Computed values

Formula	Symmetry	Case	Functional	Result
InGeO3	P-31m	Sn substituting for Ge, 1 in 6	r²SCAN	substitutional energy 0.60 eV
Rh₂Pt₅	#12	(001) surface plane, 12.2 Å thick film	OFR2	work function φ 5.24 eV